Computed values

- PbCrVO5 (C2/c): DFT-HSE06 theoretical band-gap energy 2.61 eV
- TaAmBa2O6 (R-3): DFT-r2SCAN theoretical band-gap energy 0.56 eV
- CuYS2 (P2_1/c): DFT-HSE06 theoretical band-gap energy 2.25 eV
- LaCuPH (P4/nmm): DFT-r2SCAN theoretical band-gap energy 0.00 eV
- Sr2YGeSe5 (Cmc21): DFT-HSE06 theoretical band-gap energy 0.00 eV
- Ag2SrSiSe2S2 (C2): DFT-HSE06 theoretical band-gap energy 1.32 eV
- Bi2Rb2O5 (P1): DFT-HSE06 theoretical band-gap energy 3.23 eV
- Y3RbF10 (Fm-3m): DFT-HSE06 theoretical band-gap energy 9.31 eV
- C7H7ClCuNO2 (P2_1/c): DFT-HSE06 theoretical band-gap energy 2.56 eV
- SnBaCs2O4 (I-4): DFT-HSE06 theoretical band-gap energy 4.22 eV
- Na2NpGeO6 (P42/m): DFT-HSE06 theoretical band-gap energy 4.01 eV
- PmK3Sb2Te6 (C2/m): DFT-HSE06 (remark: 4f levels left out) theoretical band-gap energy 1.97 eV